Calculated properties

compound  symmetry  functional  formation energy [eV/atom]
AcPdSn  P-6m2  r²SCAN  -0.92
tetragonal Lu2 Ru1 Zn1  P4/mmm  r²SCAN  -0.47
rhombohedral Au5 K1 P2  R3m  r²SCAN  -0.07
TlPd2S3  Pmm2  r²SCAN  -0.32
tetragonal Ac1 K1 Po2  P4/mmm  r2SCAN+rVV10  -1.36
hexagonal K1 Sb1 Sn1  P63mc  r2SCAN+rVV10  -0.43
tetragonal Cl1 F2 Sc1  P4/mmm  r²SCAN  -3.62
Mg2Ag2Al  I4mm  r²SCAN  -0.12
NaInTa2S4  R-3m  r2SCAN+rVV10  -1.20
cubic In1 O6 Y3  Ia-3  r²SCAN  -3.34
orthorhombic Ba2 Hg1 O3  Immm  r2SCAN+rVV10  -2.06
trigonal H2 N1 Sc2  P-3m1  r²SCAN  -1.32